Computed values

According to r2SCAN+rVV10 with HSE06 band edges, a cubic Ir(111)/rhombohedral B6P(10-11) Schottky contact, fit 2 (remark: this method failed a lab check: a barrier's change between two metals on one substrate) has a Schottky barrier to the conduction band of 1.74 eV and a Schottky barrier to the valence band of 1.46 eV.

At the r2SCAN+rVV10 with HSE06 band edges level, a cubic ZrC(100)/hexagonal BaAgP(0001) Schottky contact (remark: this method failed a lab check: a barrier's change between two metals on one substrate) shows a Schottky barrier to the conduction band of 0.930 eV and a Schottky barrier to the valence band of -0.195 eV.

According to r2SCAN+rVV10 with HSE06 band edges, Im-3m Ir3Ge7(110) on Cmc21 Mg2PN3(100) (remark: this method failed a lab check: a barrier's change between two metals on one substrate) has a Schottky barrier to the conduction band of 2.94 eV and a Schottky barrier to the valence band of 2.21 eV.

According to r2SCAN+rVV10 with HSE06 band edges, an orthorhombic NbB(001)/trigonal Mg4Ta2O9(0001) Schottky contact (remark: this method failed a lab check: a barrier's change between two metals on one substrate) has a Schottky barrier to the conduction band of 1.55 eV and a Schottky barrier to the valence band of 4.34 eV.

At the r2SCAN+rVV10 with HSE06 band edges level, R-3m Bi4Se3(0001) on P63/mmc K3As(0001) (remark: this method failed a lab check: a barrier's change between two metals on one substrate) shows a Schottky barrier to the conduction band of 0.408 eV and a Schottky barrier to the valence band of 0.321 eV.

According to r2SCAN+rVV10 with HSE06 band edges, Pd(001) on TiO2-terminated cubic perovskite-type SrTiO3(001) has a Schottky barrier to the conduction band of 0.811 eV.

At the r2SCAN+rVV10 with HSE06 band edges level, a hexagonal TaS2(0001)/tetragonal Sr3SiO5(101) Schottky contact (remark: this method failed a lab check: a barrier's change between two metals on one substrate) shows a Schottky barrier to the conduction band of 3.92 eV and a Schottky barrier to the valence band of 1.70 eV.

According to r2SCAN+rVV10 with HSE06 band edges, a cubic Pt(111)/trigonal SrZn2As2(0001) Schottky contact (remark: this method failed a lab check: a barrier's change between two metals on one substrate) has a Schottky barrier to the conduction band of 0.640 eV and a Schottky barrier to the valence band of 0.447 eV.

At the r2SCAN+rVV10 with HSE06 band edges level, Fm-3m TiN(100) on Pm-3m CsHgF3(100) (remark: this method failed a lab check: a barrier's change between two metals on one substrate) shows a Schottky barrier to the conduction band of 1.05 eV and a Schottky barrier to the valence band of 1.28 eV.

According to r2SCAN+rVV10 with HSE06 band edges, a hexagonal Ta2GaC(0001)/hexagonal Li3N(10-10) Schottky contact (remark: this method failed a lab check: a barrier's change between two metals on one substrate) has a Schottky barrier to the conduction band of 0.236 eV and a Schottky barrier to the valence band of 1.77 eV.

According to r2SCAN+rVV10 with HSE06 band edges, single-layer HfSe2/WSi2(110) (remark: this method failed a lab check: a barrier's change between two contacts, against spectra) has a Schottky barrier to the conduction band of 0.235 eV and a Schottky barrier to the valence band of 0.901 eV.

According to r2SCAN+rVV10 with HSE06 band edges, Pm-3m BaNbO3(110) on R-3m CaGa2As2(11-20) (remark: this method failed a lab check: a barrier's change between two metals on one substrate) has a Schottky barrier to the conduction band of 0.872 eV and a Schottky barrier to the valence band of -0.469 eV.

At the r2SCAN with hybrid band edges level, the Al0.6Pr0.4O1.5/GaN interface (remark: a learned potential made the glass; this method failed a lab check: barrier for electrons; 4f levels left out) shows a CBO (barrier for electrons) of 1.87 eV.

At the r2SCAN with HSE06 band edges level, Mo3Si in contact with GaAs(110) (remark: this method failed a lab check: a barrier's change between two contacts on one III–V crystal; this method failed a lab check: a barrier's change between two nitrides or other such compounds on Si or Ge) shows a Schottky barrier to the conduction band of 0.634 eV and a Schottky barrier to the valence band of 0.591 eV.

According to r2SCAN+rVV10 with HSE06 band edges, a hexagonal Cr2AlC(0001)/cubic BAs(110) Schottky contact (remark: this method failed a lab check: a barrier's change between two metals on one substrate) has a Schottky barrier to the conduction band of 1.34 eV and a Schottky barrier to the valence band of 0.410 eV.

At the r2SCAN+rVV10 with HSE06 band edges level, a cubic YB12(110)/rhombohedral Al2O3(01-12) Schottky contact, fit 4 (remark: this method failed a lab check: a barrier's change between two metals on one substrate) shows a Schottky barrier to the conduction band of 2.97 eV and a Schottky barrier to the valence band of 5.23 eV.

At the r2SCAN+rVV10 with HSE06 band edges level, monolayer WSSe (Se side down) on Ni(100) (remark: this method failed a lab check: a barrier's change between two contacts, against spectra) shows a Schottky barrier to the conduction band of 0.992 eV and a Schottky barrier to the valence band of 0.938 eV.

According to r2SCAN+rVV10 with HSE06 band edges, a cubic Au(110)/monoclinic As2S3(010) Schottky contact (remark: this method failed a lab check: a barrier's change between two metals on one substrate) has a Schottky barrier to the conduction band of 1.28 eV and a Schottky barrier to the valence band of 1.43 eV.

At the r2SCAN+rVV10 with HSE06 band edges level, Pm-3m MgAu(100) on C2/m MgMoO4(110) (remark: this method failed a lab check: a barrier's change between two metals on one substrate) shows a Schottky barrier to the conduction band of 0.523 eV and a Schottky barrier to the valence band of 4.59 eV.

According to r2SCAN+rVV10 with HSE06 band edges, R-3m Bi(0001) on I41/a SrMoO4(001) (remark: this method failed a lab check: a barrier's change between two metals on one substrate) has a Schottky barrier to the conduction band of 1.19 eV and a Schottky barrier to the valence band of 4.00 eV.

At the r2SCAN with HSE06 band edges level, Er3Si5 in contact with In2AsP(001) (remark: this method failed a lab check: a barrier's change between two contacts on one III–V crystal; this method failed a lab check: a barrier's change between two nitrides or other such compounds on Si or Ge; 4f levels left out) shows a Schottky barrier to the conduction band of -0.147 eV and a Schottky barrier to the valence band of 0.898 eV.

At the r2SCAN+rVV10 with HSE06 band edges level, a hexagonal Mg(10-10)/orthorhombic Cu3PSe4(110) Schottky contact (remark: this method failed a lab check: a barrier's change between two metals on one substrate) shows a Schottky barrier to the conduction band of 0.409 eV and a Schottky barrier to the valence band of 0.662 eV.

At the r2SCAN with HSE06 band edges level, Ti5Si3 in contact with Cd2SeTe(001) (remark: this method failed a lab check: a barrier's change between two contacts on one III–V crystal; this method failed a lab check: a barrier's change between two nitrides or other such compounds on Si or Ge) shows a Schottky barrier to the conduction band of -0.145 eV and a Schottky barrier to the valence band of 1.24 eV.

At the r2SCAN+rVV10 with HSE06 band edges level, P63/mmc AuSn(10-10) on C2/c SrAl4O7(100) (remark: this method failed a lab check: a barrier's change between two metals on one substrate) shows a Schottky barrier to the conduction band of 2.68 eV and a Schottky barrier to the valence band of 2.91 eV.

According to r2SCAN+rVV10 with HSE06 band edges, a cubic TmAu(111)/trigonal BaMg2Sb2(0001) Schottky contact, fit 2 (remark: this method failed a lab check: a barrier's change between two metals on one substrate; 4f levels left out) has a Schottky barrier to the conduction band of 0.644 eV and a Schottky barrier to the valence band of 0.522 eV.

At the r2SCAN with HSE06 band edges level, Yb3Ge5 on AlGaAs2(001) (remark: this method failed a lab check: a barrier's change between two contacts on one III–V crystal; this method failed a lab check: a barrier's change between two nitrides or other such compounds on Si or Ge) shows a Schottky barrier to the conduction band of 0.586 eV and a Schottky barrier to the valence band of 1.15 eV.

At the r2SCAN+rVV10 with HSE06 band edges level, Zn(0001) on MgWO4(010) (wolframite structure) shows a Schottky barrier to the conduction band of 0.961 eV.

At the r2SCAN+rVV10 with HSE06 band edges level, a rhombohedral Zr3O(11-23)/cubic GaSb(100) Schottky contact (remark: this method failed a lab check: a barrier's change between two metals on one substrate) shows a Schottky barrier to the conduction band of 0.479 eV and a Schottky barrier to the valence band of 0.136 eV.

According to r2SCAN+rVV10 with HSE06 band edges, a cubic Ag(100)/cubic KZnF3(100) Schottky contact, fit 3 (remark: this method failed a lab check: a barrier's change between two metals on one substrate) has a Schottky barrier to the conduction band of 2.45 eV and a Schottky barrier to the valence band of 3.93 eV.

According to r2SCAN+rVV10 with HSE06 band edges, a cubic TbZn(110)/cubic K2PtCl6(110) Schottky contact (remark: this method failed a lab check: a barrier's change between two metals on one substrate; 4f levels left out) has a Schottky barrier to the conduction band of 0.328 eV and a Schottky barrier to the valence band of 2.60 eV.

At the r2SCAN+rVV10 with HSE06 band edges level, monolayer PtTe2 on Nb(100) (remark: the sheet didn't stay whole; this method failed a lab check: a barrier's change between two contacts, against spectra) shows a Schottky barrier to the conduction band of 1.45 eV and a Schottky barrier to the valence band of -0.797 eV.

According to r2SCAN+rVV10 with HSE06 band edges, Fm-3m Ni(110) on P21/m HfS3(001) (remark: this method failed a lab check: a barrier's change between two metals on one substrate) has a Schottky barrier to the conduction band of 0.169 eV and a Schottky barrier to the valence band of 1.77 eV.